Simulation summary

PBEsol predicts that monoclinic PbCd₃S₂Se₂ (space group Cm) (+2% biaxial strain in the (100) plane, other dimensions held) (remark: doubtful) has a hole mass (harmonic mean over directions) of 0.774 m_e.

LDA predicts that a 2D sheet of PbSe has a mean in-plane Young's modulus of the sheet of 25.78 N/m.

r2SCAN gives monoclinic YScIn₂N₄ (space group Cm) (+1.5% shear strain between [001] and [010]) an energy relative to the unstrained cell of 1.015 meV/atom and a shear stress of 1.676 GPa.

GFN1-xTB (tight binding) predicts that InGa2P3 (space group I-4m2) has a bulk modulus of 72 GPa.

SCAN gives trigonal MgPbAs₂ (space group P3m1) a volume of 28.9 Å³ per atom.

PBEsol gives tetragonal NbAs₂ (space group I4/mmm) a density of states within about 0.2 eV of the Fermi level of 0.454 states/eV per atom and a mean Fermi velocity of 8.176 10⁵ m/s.

PBE gives orthorhombic RbOH (space group Cmcm) (-1% biaxial strain in the (001) plane) (remark: doubtful) a hole mass (harmonic mean over directions) of 2.044 m_e.

MEAM (force field) predicts that 2H-AlN (+1.5% uniaxial strain along [11-20]) has an energy relative to the unstrained cell of 1.083 meV/atom and a uniaxial stress, positive in tension of 1.782 GPa.

SevenNet-l3i5 (machine-learned potential) predicts that trigonal GeSi₅C₆ (space group P3m1) (-3% biaxial strain in the (0001) plane) has a volume of 10.3 Å³ per atom.

PBE predicts that rock-salt InN (space group Fm3̄m) (on the lattice of HfN) has a calculated band gap of 0.51 eV. As measured, unstrained InN (P63mc) has a band gap of 0.7 eV (300 K, direct).

PET-OMat-S (machine-learned potential) predicts that monoclinic Ni₃Cu₃Sn₂ (space group Pm) (remark: without LO-TO splitting) has a highest zone-center phonon of 236 cm⁻¹.

PBE gives orthorhombic Au₄In₃Sn (space group Pmm2) (-2.4% uniaxial strain along [001]) a calculated band gap of 0.00 eV.

optB88-vdW predicts that orthorhombic NbNiSi₄ (space group F222) (at 8 GPa) has a density of states within about 0.2 eV of the Fermi level of 0.702 states/eV per atom.

r²SCAN+rVV10 gives monoclinic HfZrTa₃NbC₆ (space group Cm) (+2.25% uniaxial strain along [001]) a density of states within about 0.4 eV of the Fermi level of 0.290 states/eV per atom.

PBE gives tetragonal CoPtSi₄ (space group P4/mmm) a calculated band gap of 0.00 eV.

PBE predicts that cubic K₂TaSbO₆ (space group Fm3̄m) (remark: doubtful) has a hole mass (harmonic mean over directions) of 1.453 m_e.